[DFT-r2SCAN] In6AlP7 [C2], substitutional silicon impurity at the indium site (Si_In) (site 3 of 3), on 1 of 12 sublattice sites: lattice constant a = 13.03 Å, b lattice parameter = 5.796 Å, lattice parameter c = 9.190 Å, doped-site bond distance d_avg, averaged over the 4 nearest neighbours = 2.307 Å, ΔV_atom/V_atom = -1.454 %